formula	space group	method	remark	heat of formation [eV per atom]	observed
GaAl2PSb2	P3m1	HSE	doubtful: it includes the strain energy of another functional's geometry	-0.3	-
Ti2Ir3RhSn2	C222	r²SCAN	-	-0.7	-
CaLaInSn	F-43m	HSE	-	-0.6	-
MgI2	R-3m	DFT-LDA	-	-1.6	MgI2 (hexagonal, P-3m1): formation enthalpy = -366.9 kJ/mol, or -1.268 eV/atom (298 K)
ordered HgS0.2Te0.8	Imm2	PBEsol+D3	doubtful: it includes the strain energy of another functional's geometry	-0.1	-
YRuZn	P-6m2	PET-OMAD-S (machine-learned potential)	-	-0.2	-
YLuTa2O8	C2	MS0	-	-3.4	-
Ca3Y2ScPt6	C2	SevenNet-l3i5 (machine-learned potential)	-	-1.1	-